First-principles data

Q: What does LAK on r2SCAN geometries give for an O atom (bonded to 1 In, 1 Ga and 1 Zn at 1.84 to 2.09 Å) in amorphous InGaZnO4 of low density (5.24 g/cm³) (defect-free, quenched sample 5) (remark: such values missed their lab check; a learned potential made the glass)?
A: The oxygen-17 quadrupolar coupling C_Q is 3.45 MHz.